Calculated properties

Calculations on 2H-MoSe2 (P63/mmc) with Re on 12.5% of the Mo sites (2.0×10²¹ cm⁻³) (bulk layered crystal, periodic array of neutral dopants, at the undoped r2SCAN+rVV10 lattice, no spin-orbit coupling) with TASK on r²SCAN+rVV10 geometries (remark: the same calculation in HSE06 missed its lab check; the sampled k-points may miss some valleys) yield an optical effective mass (undoped host with as many electrons in jellium) of 0.848 m_e and a unscreened plasma energy (undoped host with as many electrons in jellium) of 1.81 eV.

With TASK on r²SCAN geometries, we obtain for Si (Fd-3m) with Ga on 1.56% of the Si sites (7.7×10²⁰ cm⁻³) (periodic array of neutral dopants, at the undoped r2SCAN lattice, no spin-orbit coupling) (remark: the same calculation in HSE06 missed its lab check) an optical effective mass (undoped host with as many holes in rigid bands) of 0.332 m_e and a unscreened plasma energy (undoped host with as many holes in rigid bands) of 1.79 eV.

Calculations on Sb-doped 3C-SiC (F-43m) with 6.25% of the Si sites substituted (3.0×10²¹ cm⁻³) (periodic dopants in charge state q = 0, undoped lattice parameters from r2SCAN, w/o SOC) with r²SCAN (remark: the same calculation in HSE06 missed its lab check) yield an optical effective mass (undoped host with as many electrons in rigid bands) of 0.413 m_e and a unscreened plasma energy (undoped host with as many electrons in rigid bands) of 3.18 eV.

Calculations on Bi-doped SiGe (F-43m, 8.7×10²⁰ cm⁻³, 3.7% of Si sites substituted) (neutral dopants arranged periodically in an ordered alloy, fixed undoped r2SCAN cell, without spin-orbit interaction) with HSE06 on r²SCAN geometries (remark: this method missed its lab check) yield an optical effective mass (undoped host with as many electrons in rigid bands) of 0.368 m_e and a unscreened plasma energy (undoped host with as many electrons in rigid bands) of 1.80 eV.

Calculations on 4H-SiC (space group P6₃mc) in which As replaces 2.78% of the C atoms (1.3×10²¹ cm⁻³) (neutral dopants periodically arranged on hexagonal sites (4 Si neighbors, symmetry 3m), undoped lattice constants from r2SCAN, SOC omitted) with TASK on r²SCAN geometries (remark: the same calculation in HSE06 missed its lab check; another form is close in energy, and other methods may prefer it) yield an optical effective mass (undoped host with as many electrons in rigid bands) of 0.428 m_e and a unscreened plasma energy (undoped host with as many electrons in rigid bands) of 2.08 eV.

Calculations on P-4m2 Si3Ge containing P_Ge substitutional defects at 1.9×10²⁰ cm⁻³ (1.56% of all Ge sites) (neutral dopants arranged periodically in an ordered alloy, fixed undoped r2SCAN cell, without spin-orbit interaction) with LAK on r²SCAN geometries (remark: the same calculation in HSE06 missed its lab check) yield an optical effective mass (undoped host with as many electrons in rigid bands) of 0.443 m_e and a unscreened plasma energy (undoped host with as many electrons in rigid bands) of 0.766 eV.

With LAK on r²SCAN+rVV10 geometries, we obtain for 2H-WSe2 (space group P63/mmc) with As replacing 1% of the Se atoms (3.2×10²⁰ cm⁻³) (ordered uncharged dopants in a bulk layered crystal, r2SCAN+rVV10-optimized lattice of the undoped material, spin-orbit effects ignored) (remark: the same calculation in HSE06 missed its lab check; the sampled k-points may miss some valleys) an optical effective mass (undoped host with as many holes in jellium) of 0.828 m_e and a unscreened plasma energy (undoped host with as many holes in jellium) of 0.733 eV.

Calculations on c-Si (Fd-3m) containing 1.5×10²¹ As atoms per cm³ on lattice sites (3.12 at.%) (periodic dopants in charge state q = 0, undoped lattice parameters from r2SCAN, w/o SOC) with HSE06 on r²SCAN geometries (remark: this method missed its lab check) yield an optical effective mass (undoped host with as many electrons in rigid bands) of 0.359 m_e and a unscreened plasma energy (undoped host with as many electrons in rigid bands) of 2.44 eV.

Calculations on P-4m2 Si3Ge containing P_Ge substitutional defects at 2.5×10²⁰ cm⁻³ (2.08% of all Ge sites) (neutral dopants arranged periodically in an ordered alloy, fixed undoped r2SCAN cell, without spin-orbit interaction) with LAK on r²SCAN geometries (remark: the same calculation in HSE06 missed its lab check) yield an optical effective mass (undoped host with as many electrons in rigid bands) of 0.450 m_e and a unscreened plasma energy (undoped host with as many electrons in rigid bands) of 0.877 eV.

With TASK on r²SCAN+rVV10 geometries, we obtain for 2H-WSe2 (space group P63/mmc) with Ta replacing 3.12% of the W atoms (5.0×10²⁰ cm⁻³) (ordered uncharged dopants in a bulk layered crystal, r2SCAN+rVV10-optimized lattice of the undoped material, spin-orbit effects ignored) (remark: the same calculation in HSE06 missed its lab check) an optical effective mass (undoped host with as many holes in rigid bands) of 0.836 m_e and a unscreened plasma energy (undoped host with as many holes in rigid bands) of 0.912 eV.

Calculations on SiGe (F-43m) with 6.25% of the Si atoms replaced by Ga (1.5×10²¹ cm⁻³) (neutral dopants arranged periodically in an ordered alloy, fixed undoped r2SCAN cell, without spin-orbit interaction) with r²SCAN (remark: the same calculation in HSE06 missed its lab check) yield an optical effective mass (undoped host with as many holes in rigid bands) of 0.347 m_e and a unscreened plasma energy (undoped host with as many holes in rigid bands) of 2.41 eV.

Calculations on 2H-WS2 (space group P63/mmc) with P replacing 1.56% of the S atoms (5.7×10²⁰ cm⁻³) (ordered uncharged dopants in a bulk layered crystal, r2SCAN+rVV10-optimized lattice of the undoped material, spin-orbit effects ignored) with r²SCAN on r²SCAN+rVV10 geometries (remark: the same calculation in HSE06 missed its lab check) yield an optical effective mass (undoped host with as many holes in rigid bands) of 0.765 m_e and a unscreened plasma energy (undoped host with as many holes in rigid bands) of 1.02 eV.

Calculations on heavily As-doped Si3Ge (P-4m2) with 6.25% substitution on the Ge sublattice (7.5×10²⁰ cm⁻³) (neutral dopants arranged periodically in an ordered alloy, fixed undoped r2SCAN cell, without spin-orbit interaction) with HSE06 on r²SCAN geometries (remark: this method missed its lab check; the sampled k-points may miss some valleys) yield an optical effective mass (undoped host with as many electrons in jellium) of 0.428 m_e and a unscreened plasma energy (undoped host with as many electrons in jellium) of 1.56 eV.

With r²SCAN, we obtain for SiGe (F-43m) with B on 6.25% of the Si sites (1.5×10²¹ cm⁻³) (ordered alloy, periodic array of neutral dopants, at the undoped r2SCAN lattice, no spin-orbit coupling) (remark: the same calculation in HSE06 missed its lab check) an optical effective mass (undoped host with as many holes in rigid bands) of 0.347 m_e and a unscreened plasma energy (undoped host with as many holes in rigid bands) of 2.41 eV.

With r²SCAN, we obtain for tellurium-doped Si3Ge (P-4m2) with [Te_Si] = 1.5×10²¹ cm⁻³ (4.17% of that sublattice) (ordered alloy, periodic array of neutral dopants, site beside 2 Si and 2 Ge, at the undoped r2SCAN lattice, site symmetry mm2, no spin-orbit coupling) (remark: the same calculation in HSE06 missed its lab check; another form is close in energy, and other methods may prefer it) an optical effective mass (undoped host with as many electrons in rigid bands) of 0.453 m_e and a unscreened plasma energy (undoped host with as many electrons in rigid bands) of 3.03 eV.

Calculations on zinc-blende SiC (3C, F-43m) containing 7.6×10²⁰ Te atoms/cm³ in place of 1.56% of the C atoms (periodic dopants in charge state q = 0, undoped lattice parameters from r2SCAN, w/o SOC) with LAK on r²SCAN geometries (remark: the same calculation in HSE06 missed its lab check) yield an optical effective mass (undoped host with as many electrons in rigid bands) of 0.379 m_e and a unscreened plasma energy (undoped host with as many electrons in rigid bands) of 2.34 eV.